Simulation summary

Q: What does HSE06 with spin–orbit coupling give for CuHg2GaTe4 (space group I-42m)?
A: The intrinsic carrier conc. (T = 300 K) is 8.1e+14 per cm³, the intrinsic carrier conc. (T = 600 K) is 1.1e+17 per cm³ and the intrinsic carrier conc. (T = 900 K) is 8.2e+17 per cm³.

Q: What does HSE06 with spin–orbit coupling give for BaZrN$_{2}$ (space group P4/nmm)?
A: The intrinsic carrier conc. (T = 900 K) is 3.4e+14 per cm³.

Q: What does r2SCAN with spin–orbit coupling give for Ca$_{4}$SiN$_{4}$ (space group P2$_{1}$/c) (remark: The holes are so heavy that they may hop rather than move in bands, which the calculation assumes)?
A: The intrinsic carrier conc. (T = 900 K) is 2.7e+15 per cm³.

Q: What does HSE06 with spin–orbit coupling give for gamma-In$_{2}$Se$_{3}$?
A: The intrinsic carrier conc. (T = 900 K) is 3.7e+14 per cm³.

Task: estimate the r2SCAN with spin–orbit coupling result for ordered Cd$_{0.2}$Zn$_{0.8}$Se (space group R3m).
Answer: intrinsic carrier conc. (T = 600 K) 5.7e+13 per cm³

Task: estimate the HSE06 with spin–orbit coupling result for Si (space group Ia$\bar{3}$).
Answer: intrinsic carrier conc. (T = 300 K) 1.4e+19 per cm³, intrinsic carrier conc. (T = 600 K) 2.9e+19 per cm³ and intrinsic carrier conc. (T = 900 K) 5e+19 per cm³

Q: What does r2SCAN with spin–orbit coupling give for SrMg$_{5}$Sb$_{4}$ (space group P$\bar{3}$m1) (remark: The undoped crystal's own electrons and holes change the coefficient by 10 μV/K or more up to 10¹⁸ per cm³ at 600 K and up to 10¹⁹ at 900 K, and the second set's often at heavier doping and lower temperature too. Those values hang on the gap, and on giving electrons and holes the same relaxation time. r2SCAN usually makes a gap too narrow. HSE06 gives these bands a gap of 0.71 eV)?
A: The intrinsic carrier conc. (T = 300 K) is 3.9e+13 per cm³.

Task: estimate the HSE06 with spin–orbit coupling result for HfNI (space group R-3m).
Answer: intrinsic carrier conc. (T = 600 K) 2.9e+14 per cm³

Task: estimate the HSE06 with spin–orbit coupling result for Rb$_{2}$P$_{3}$ (space group Fmmm).
Answer: intrinsic carrier conc. (T = 600 K) 1.4e+14 per cm³

Task: estimate the HSE06 with spin–orbit coupling result for cubic K$_{2}$PtBr$_{6}$ (space group Fm$\bar{3}$m).
Answer: intrinsic carrier conc. (T = 900 K) 1.2e+15 per cm³

Task: estimate the r2SCAN with spin–orbit coupling result for Zn3InAlO6 (space group R3m).
Answer: intrinsic carrier conc. (T = 900 K) 7.8e+14 per cm³

Q: What does r2SCAN with spin–orbit coupling give for AgAl$_{5}$Te$_{8}$ (space group P$\bar{4}$2m) (remark: The undoped crystal's own electrons and holes change the coefficient by 10 μV/K or more up to 10¹⁸ per cm³ at 900 K, and the second set's often at heavier doping and lower temperature too. Those values hang on the gap, and on giving electrons and holes the same relaxation time. r2SCAN usually makes a gap too narrow. HSE06 gives these bands a gap of 1.63 eV)?
A: The intrinsic carrier conc. (T = 600 K) is 5.9e+14 per cm³.

Task: estimate the HSE06 with spin–orbit coupling result for Ba$_{4}$BiPO (space group I4mm).
Answer: intrinsic carrier conc. (T = 300 K) 8.2e+12 per cm³

Task: estimate the HSE06 with spin–orbit coupling result for AgIn5Se4S4 (space group P-42m).
Answer: intrinsic carrier conc. (T = 600 K) 4.5e+14 per cm³

Q: What does HSE06 with spin–orbit coupling give for Ba$_{4}$Si$_{2}$Te$_{5}$Se$_{3}$ (space group P1)?
A: The intrinsic carrier conc. (T = 900 K) is 3.7e+14 per cm³.

Q: What does HSE06 with spin–orbit coupling give for 3R-CaSi$_{2}$?
A: The intrinsic carrier conc. (T = 300 K) is 4.8e+20 per cm³, the intrinsic carrier conc. (T = 600 K) is 5.1e+20 per cm³ and the intrinsic carrier conc. (T = 900 K) is 5.6e+20 per cm³.

Q: What does HSE06 with spin–orbit coupling give for ScSb$_{3}$S$_{6}$ (space group P2$_{1}$/m)?
A: The intrinsic carrier conc. (T = 600 K) is 1.7e+14 per cm³.

Q: What does HSE06 with spin–orbit coupling give for ordered Cd$_{0.8}$Zn$_{0.2}$Te (space group R3m)?
A: The intrinsic carrier conc. (T = 600 K) is 3.9e+13 per cm³.

Q: What does HSE06 with spin–orbit coupling give for CuGaTe$_{2}$ (space group P3m1)?
A: The intrinsic carrier conc. (T = 300 K) is 2.2e+19 per cm³, the intrinsic carrier conc. (T = 600 K) is 4.7e+19 per cm³ and the intrinsic carrier conc. (T = 900 K) is 8.6e+19 per cm³.

Q: What does r2SCAN with spin–orbit coupling give for KHC$_{3}$O$_{2}$ (space group P2$_{1}$/c) (remark: The holes are so heavy that they may hop rather than move in bands, which the calculation assumes)?
A: The intrinsic carrier conc. (T = 900 K) is 1.1e+16 per cm³.

Q: What does HSE06 with spin–orbit coupling give for AgMnO4 (space group P21/c)?
A: The intrinsic carrier conc. (T = 600 K) is 6.7e+14 per cm³.

Task: estimate the HSE06 result for Dy$_{3}$AlC (space group Pm$\bar{3}$m).
Answer: intrinsic carrier conc. (T = 600 K) 1.5e+20 per cm³

Q: What does r2SCAN with spin–orbit coupling give for Li$_{2}$UO$_{4}$ (space group Pnma)?
A: The intrinsic carrier conc. (T = 900 K) is 1.9e+16 per cm³.

Q: What does r2SCAN with spin–orbit coupling give for BiPdSbO6 (space group P-31c) (remark: The undoped crystal's own electrons and holes change the coefficient by 10 μV/K or more up to 10¹⁸ per cm³ at 900 K, and the second set's often at heavier doping and lower temperature too. Those values hang on the gap, and on giving electrons and holes the same relaxation time. r2SCAN usually makes a gap too narrow. HSE06 gives these bands a gap of 2.10 eV)?
A: The intrinsic carrier conc. (T = 600 K) is 1.1e+15 per cm³.